DFT results

[PBE0-D3(BJ)] the gas-phase reaction Mg(EtCp)2 → Mg(EtCp) + EtCp: shortest Mg-C separation between the reactant's central atom and its leaving ligand = 2.315 Å, upper end of the range of Mg–C distances to the leaving ligand in the optimized reactant structure = 2.344 Å, total bond order to the leaving ligand (Wiberg-Mayer analysis) = 0.31, net charge on the dissociating ligand in the undissociated reactant from Bader analysis = -0.85 e, electronic dissociation energy with fragments kept at their geometries in the reactant = 352 kJ mol⁻¹
[PBE0-D3(BJ)] gas-phase reaction MgCp2 → MgCp + Cp: shortest Mg-C separation between the reactant's central atom and its leaving ligand = 2.322 Å, upper end of the range of Mg–C distances to the leaving ligand in the optimized reactant structure = 2.325 Å, total bond order to the leaving ligand (Wiberg-Mayer analysis) = 0.31, net charge on the dissociating ligand in the undissociated reactant from Bader analysis = -0.85 e, electronic dissociation energy with fragments kept at their geometries in the reactant = 359 kJ mol⁻¹